wurtzite GaN [P63mc], In on Ga's site next to Mn on Ga's site, charge +1, spin 3/2, about C1 symmetry, nucleus: Ga with 4 N at 1.92 to 1.95 Å, 3.26 Å from the atom with the most spin by PBEsol on HSE06 geometries → ⁶⁹Ga quadrupole coupling constant 11.0 MHz, local spin population from Voronoi analysis 0.016 electrons
β-Ga2O3 [C2/m], Li on Ga's site next to Zr on Ga's site, charge +1, spin 1, on the Ga site with 4 O at a mean 1.84 Å and the Ga site with 6 O at a mean 2.00 Å, about C1 symmetry, nucleus: Ga with 6 O at 1.92 to 2.09 Å, 2.02 Å from the atom with the most spin by DD-PBE0 on HSE06 geometries → ⁶⁹Ga quadrupole coupling constant 13.1 MHz, local spin population from Voronoi analysis -0.006 electrons